At the HSE06 ΔSCF on r2SCAN geometries level, a metal with a share of the trapped electrons at an O vacancy (charge 0) in a-InGaZnO4 at a low density of 5.24 g/cm³ (remark: not checked against measurements; a learned potential made the glass; some sites include a lasting rearrangement of the glass) shows an average In 3d binding energy shift for 19 sites occupied by In, with respect to the In average in the defect-free film of -0.12 eV, a ΔE_B(In 3d) relative to the In average in the defect-free film (minimum of 19 In sites) of -0.79 eV, a highest indium 3d binding-energy shift among the 19 sites occupied by indium, with that element's mean in the defect-free film taken as zero of 0.80 eV, a 1σ scatter in ΔE_B(In 3d) over 19 sites where the atom is In of 0.41 eV, an In 3d ⟨ΔE_b⟩ over the 9 sites with bonds to 3 O (zero at the mean In binding energy of the film without defects) of -0.08 eV and an In 3d ⟨ΔE_b⟩ over the 9 sites with bonds to 4 O (zero at the mean In binding energy of the film without defects) of -0.26 eV.